{"compound": "monoclinic RbCa2NpBr8", "space_group": "P2/m, no. 10", "method": "r2SCAN+rVV10", "magnitude of the spin contribution to the neptunium magnetic moment in the presence of SOC [Bohr magnetons]": 3.63}
{"compound": "monoclinic C7H6S4", "space_group": "P2_1/c, no. 14", "method": "r2SCAN+rVV10", "distance between the nearest carbon and hydrogen atoms [Å]": 1.09, "minimum C–C interatomic distance [Å]": 1.37, "distance between the nearest carbon and sulfur atoms [Å]": 1.66}